* TiMoN2 (P-6m2): PET-OMAD-S (machine-learned potential) G_Hill 194.0 GPa, VRH Young's modulus 478.1 GPa, stiffness matrix element C11 548.0 GPa, stiffness matrix element C12 160.5 GPa, stiffness matrix element C13 156.0 GPa, stiffness matrix element C33 641.8 GPa
* LaAu2Si2 (I4/mmm), neutral La on the Au site (La_Au), supercell size: 25 atoms: DFT-PBE average outward displacement of the defect's nearest neighbors 0.243 Å, largest host-atom relaxation distance 0.243 Å
* YScAlN3 (P3m1), (11-20) surface, 9.5 Å thin film: DFT-r2SCAN (remark: doubtful: it includes the strain energy of another functional's geometry) surface formation energy 2.03 J m-2
* PbSbO2Cl (Cmcm), (100) surface, 5.7 Å thin film: DFT-HSE06 electron affinity (EA) 4.04 eV
* Ge3Si (P63mc), (10-10) surface, 13.6 Å film, hydrogen-capped: DFT (LDA) electron affinity (EA) 3.88 eV
* W2MoSi6 (Immm): PET-OMat-S (machine-learned potential) min. optical phonon freq. at Γ (imag. as negative) 130.3 cm^-1
* BiSbS2Te (P2/m): DFT (LDA) volume 26.2 Å³ per atom
* ordered Hf0.5Ti0.5O2 (I-4m2), neutral O vacancy (V_O) (next to 1 Hf and 2 Ti), supercell size: 30 atoms: DFT-PBEsol (remark: doubtful: the moment doesn't fit the electron count, so bands are partly filled on this k-mesh) net μ_spin per cell 1.335 μB, largest on-site spin moment 0.254 μB
* Ni3Sn2 (Pnma): DFT-r2SCAN formation energy -0.22 eV atom⁻¹ [experiment: Ni3Sn2 (γ): formation enthalpy -192.3 kJ/mol]
* ordered ZnS0.5Se0.5 (P3m1): DFT-PBEsol a-axis lattice constant 3.875 Å, lattice constant c 6.371 Å
* RbAgHfTe3 (P21/m), (010) surface, 12.5 Å thin film: DFT-PBEsol average nearest-neighbor distance ⟨dNN⟩ 2.873 Å, slab thickness between the outermost nuclei 11.87 Å, separation of the closest pair of atoms 2.676 Å
* B20 CoSi (P213), neutral Co vacancy (V_Co), supercell of 32 atoms, under cobalt-rich conditions: DFT-PBEsol energy of formation 1.64 eV
* Li3FeCo2O6 (C2/m), neutral O vacancy (next to 1 Co, 2 Fe and 3 Li), 36-atom cell, from the pure elements: PW91 (remark: doubtful: it includes the strain energy of another functional's geometry) energy of formation 3.18 eV
* SC16 AlAs: DFT-r2SCAN a-axis lattice constant 6.968 Å, ρ_calc 4.002 g/cc, average nearest-neighbor distance ⟨dNN⟩ 2.409 Å, separation of the closest pair of atoms 2.409 Å [experiment: AlAs (zincblende, F-43m): density 3.76 g/cm³ (calculated from lattice parameter)]
* HfSnS4 (P3m1), Sc substituting for Hf, 1 in 4: DFT (LDA) (remark: doubtful: it includes the strain energy of another functional's geometry) energy of substitution 0.36 eV
* V2Cl2FBr3, free-standing 2D crystal: WC net magnetic moment μ 0.50 μ_B/atom